Computed values

When a neutral S vacancy (next to 2 Mo and 1 Ta) in ZrTa2MoS8 (space group Pmm2) (24-atom cell, from the pure elements) is calculated with rVV10, the defect formation energy is 3.04 eV.

We ran r2SCAN+SOC on a neutral nitrogen vacancy (VN) (next to 6 Hf) in Hf3Ti2C2N3 (space group R-3m, #166) (supercell size: 40 atoms, reference: pure elements) (remark: doubtful: it includes the strain energy of another functional's geometry) and found that its defect formation energy is 3.49 eV.

We ran mBEEF on a neutral selenium vacancy (VSe) in Zn4S2SeTe (space group Pmm2, #25) (supercell size: 32 atoms, reference: pure elements) (remark: doubtful: it includes the strain energy of another functional's geometry) and found that its defect formation energy is 3.38 eV.

We ran DFT (r2SCAN) on neutral gold on the copper site (AuCu) (next to 1 Au, 1 Cu and 6 Sn) in AuCu3Sn2Bi2 (space group P3m1, #156) (supercell size: 32 atoms, reference: pure elements) and found that its defect formation energy is -0.26 eV.

When a neutral tellurium vacancy (VTe) in Cs3RbTe2 (space group P-4m2, #115) (supercell size: 24 atoms, reference: pure elements) is calculated with hybrid DFT (HSE06) (remark: doubtful: it includes the strain energy of another functional's geometry), the defect formation energy is 3.92 eV.

When a neutral carbon vacancy (VC) in Ti3SiCN (space group P-3m1, #164) (supercell size: 48 atoms, reference: pure elements) is calculated with r2SCAN+rVV10, the defect formation energy is 2.57 eV.

We ran DFT (r2SCAN) on a neutral zirconium vacancy (VZr) in HfZrGe2 (space group R-3m, #166) (supercell size: 28 atoms, reference: pure elements) and found that its defect formation energy is 4.75 eV.

We ran hybrid DFT (HSE06) on a neutral Zr-on-Pd antisite in ZrPdSb (space group Pnma) (24-atom cell, from the pure elements) (remark: doubtful: it includes the strain energy of another functional's geometry) and found that its defect formation energy is 1.48 eV.

We ran hybrid DFT (HSE06) on a neutral aluminum vacancy (VAl) (site 3 of 3) in Ba2MgGa3Al4 (space group P-4m2, #115) (supercell size: 30 atoms, reference: pure elements) (remark: doubtful: it includes the strain energy of another functional's geometry) and found that its defect formation energy is 0.68 eV.

When neutral interstitial boron (B_i) in Fe3C (space group P6322, #182) (supercell size: 24 atoms, reference: pure elements) is calculated with DFT (r2SCAN), the defect formation energy is 1.29 eV.

We ran DFT (r2SCAN) on a neutral indium vacancy (VIn) (site 1 of 2) in In3Ga5As8 (space group Fmm2, #42) (supercell size: 32 atoms, reference: pure elements) and found that its defect formation energy is 3.47 eV.

We ran hybrid DFT (HSE06) on a neutral platinum vacancy (VPt) in Y5Co2Pt (space group Fmmm, #69) (supercell size: 32 atoms, reference: pure elements) (remark: doubtful: it includes the strain energy of another functional's geometry) and found that its defect formation energy is 4.01 eV.

When a neutral He interstitial in LiRuF6 (space group P312) (24-atom cell, from the pure elements) is calculated with DFT (r2SCAN), the defect formation energy is 0.66 eV.

We ran DFT (PBEsol) on a neutral barium vacancy (VBa) in Ba2SrB2O6 (space group C2/m, #12) (supercell size: 33 atoms, reference: pure elements) and found that its defect formation energy is 7.85 eV.

We ran rVV10 on a neutral sulfur vacancy (VS) in SnSCNF (space group Pnma, #62) (supercell size: 40 atoms, reference: pure elements) and found that its defect formation energy is 1.40 eV.

When neutral nickel on the titanium site (NiTi) in MgTiNi4 (space group F-43m, #216) (supercell size: 24 atoms, reference: pure elements) is calculated with MS2 (remark: doubtful: it includes the strain energy of another functional's geometry), the defect formation energy is 2.15 eV.

When a neutral oxygen vacancy (VO) in Ba3SeO6 (space group R-3, #148) (supercell size: 30 atoms, reference: pure elements) is calculated with MACE-MPA-0 (machine-learned potential), the defect formation energy is 2.57 eV.

We ran optB88-vdW on a neutral native platinum interstitial (Pt_i) in Hf2PtAl2 (space group P4/mbm, #127) (supercell size: 40 atoms, reference: pure elements) (remark: doubtful: it includes the strain energy of another functional's geometry) and found that its defect formation energy is -1.45 eV.

When a neutral Ag vacancy in BaMg2AgSi (space group I4mm) (25-atom cell, from the pure elements) is calculated with DFT (r2SCAN), the defect formation energy is 0.96 eV.

We ran WC on a neutral native gallium interstitial (Ga_i) in BaZnGa (space group P-6m2, #187) (supercell size: 24 atoms, reference: pure elements) (remark: doubtful: it includes the strain energy of another functional's geometry) and found that its defect formation energy is 0.25 eV.

We ran MACE-MPA-0 (machine-learned potential) on a neutral Th antisite on the Ba site in BaThP2O8 (space group C2/c, No. 15) (48-atom simulation cell, with respect to the elemental phases) and found that its defect formation energy is 1.86 eV.

We ran AM05 on a neutral indium vacancy (VIn) in Mg3Ni2In2 (space group R-3m, #166) (supercell size: 28 atoms, reference: pure elements) (remark: doubtful: it includes the strain energy of another functional's geometry) and found that its defect formation energy is 1.99 eV.

When a neutral native sulfur interstitial (S_i) in BaZnOS (space group Pca21, #29) (supercell size: 32 atoms, reference: pure elements) is calculated with DFT (PBEsol), the defect formation energy is 0.71 eV.

When a neutral native lead interstitial (Pb_i) in PbGe3 (space group P-4m2, #115) (in the germanium-rich limit, using a cell of 32 atoms) is calculated with SevenNet-l3i5 (machine-learned potential) (remark: doubtful: the cells may differ in a second way, such as a distortion that only some of them made, so their differences needn't come from the stated change), the defect formation energy is 0.56 eV.